Simulation summary

MgZn7S4Se4 [P1], Cu-for-Zn substitution (site 2 of 7), 1 in every 14 substituted by r2SCAN meta-GGA (remark: doubtful) -> total magnetization of the cell 0.308 μ_B, max. atomic spin moment ms 0.114 μ_B